Simulation summary

At the HSE06 on r2SCAN geometries level, interstitial tungsten atom at a 30° Shockley partial dislocation in Si (Fd-3m) (Burgers vector 1/6⟨112⟩, line along ⟨110⟩, glide plane (111), core structure: glide set, with its core atoms paired along the line, one defect per 15.4 Å of line) (remark: not checked against measurements) shows a stable q (core site, EF − EV = Eg/2) of 0.00 e, a ground-state charge of the defect in bulk material away from the dislocation, EF at the middle of the band gap of 0.00 e, a charge transition level ε(+1/0) at the dislocation core, relative to the bulk VBM of 0.42 eV and a +1/0 charge-state transition energy in the bulk crystal, away from the dislocation, referenced to the bulk valence band edge of 0.37 eV.